formula	space group	theory	remark	energy of mixing from SrCaO4 and BaCaO4 in the C2/m structure [meV/atom]
monoclinic ordered Ba0.25Sr0.25Ca0.5O2	C2/m, No. 12	DFT-LDA	doubtful: it includes the strain energy of another functional's geometry	9.794